Calculated properties

LDA predicts that antipolar orthorhombic (Pbca) ZrO2 doped with 3.12 cat.% Ge (σ = 0, single SQS configuration, Zr31GeO64) (remark: not checked against measurements) has a relative energy (polar Pca2_1 phase = 0) of -2.5 meV per formula unit.
r2SCAN gives tetragonal (P42/nmc) HfO2:Al,F with Al at a cation-site fraction of 3.12% and F at an anion-site fraction of 1.56% (σ = 0, single SQS configuration, Hf31AlO63F) (remark: the same calculation in r2SCAN+rVV10 missed its lab check; the tetragonal cell is distorted, and is tetragonal only on average) a relative energy (polar Pca2_1 phase = 0) of 52.8 meV per formula unit.
HSE06 on r2SCAN+rVV10 geometries gives antipolar orthorhombic Hf0.5Zr0.5O2 (space group Pbca) with substitutional tungsten at 12.5% of cation sites and charge-compensating vacancies at 6.25% of cation sites (σ = 0, single SQS configuration, Zr14Hf12W4O64) (remark: not checked against measurements; the polar phase is strongly distorted) a relative energy (polar Pca2_1 phase = 0) of 38.2 meV per formula unit.
HSE06 on r2SCAN+rVV10 geometries gives monoclinic P21/c ZrO2 co-doped with Lu (12.5%) and Nb (12.5%) on the cation sublattice (σ = 0, single SQS configuration, Zr24Lu4Nb4O64) (remark: not checked against measurements) a relative energy (polar Pca2_1 phase = 0) of -47.1 meV per formula unit.
r2SCAN+rVV10 predicts that cerium-substituted ZrO2 in the antipolar Pbca structure with a dopant cation fraction of 12.5% and plane-by-plane filling of contiguous cation planes normal to the polar cell's b axis (fully relaxed Zr28Ce4O64 supercell) (remark: not checked against measurements) has a relative energy (polar Pca2_1 phase = 0) of -6.4 meV per formula unit.
LDA predicts that antipolar orthorhombic (Pbca) Hf0.5Zr0.5O2 with Mn on 3.12% of the cation sites and compensating vacancies on 1.56% of the O sites (stress-free, one quasi-random Zr16Hf15MnO63 cell) (remark: not checked against measurements) has a relative energy (polar Pca2_1 phase = 0) of -12.3 meV per formula unit.
r2SCAN+rVV10 gives Ce-doped m-Hf0.25Zr0.75O2 (P21/c), 6.25 cat% Ce (σ = 0, single SQS configuration, Zr23Hf7Ce2O64) (remark: not checked against measurements) a relative energy (polar Pca2_1 phase = 0) of -22.3 meV per formula unit.
r2SCAN predicts that ZrO2 in the monoclinic P21/c structure, Y content 6.25% of cation sites, oxygen-vacancy content 1.56% compensating and 1.56% uncompensated, per oxygen site (σ = 0, single SQS configuration, Zr30Y2O62) (remark: not checked against measurements) has a relative energy (polar Pca2_1 phase = 0) of -36.7 meV per formula unit.
r2SCAN predicts that cerium-doped HfO2, orthorhombic, space group Pbcn (No. 60), 3.12% cation-site doping (σ = 0, single SQS configuration, Hf31CeO64) (remark: not checked against measurements) has a relative energy (polar Pca2_1 phase = 0) of 21.7 meV per formula unit.
LDA predicts that tetragonal (P42/nmc) HfO2 with Sc on 12.5% of the cation sites and F on 6.25% of the anion sites (stress-free, one quasi-random Hf28Sc4O60F4 cell) (remark: the same calculation in r2SCAN+rVV10 missed its lab check; the tetragonal cell is distorted, and is tetragonal only on average) has a relative energy (polar Pca2_1 phase = 0) of 39.8 meV per formula unit.
HSE06 on r2SCAN+rVV10 geometries gives the antipolar Pbca phase of ZrO2 with Sc and Ta substituted on 6.25% and 6.25% of the cation sites, respectively (σ = 0, single SQS configuration, Zr28Sc2Ta2O64) (remark: not checked against measurements) a relative energy (polar Pca2_1 phase = 0) of -6.2 meV per formula unit.
HSE06 on r2SCAN+rVV10 geometries predicts that nonpolar orthorhombic Pbcn HfO2 co-doped with 6.25 cat.% Gd and 3.12 cat.% Ce and charge-compensated by vacancies on 1.56% of the oxygen sites (σ = 0, single SQS configuration, Hf29Gd2CeO63) (remark: not checked against measurements) has a relative energy (polar Pca2_1 phase = 0) of 31.2 meV per formula unit.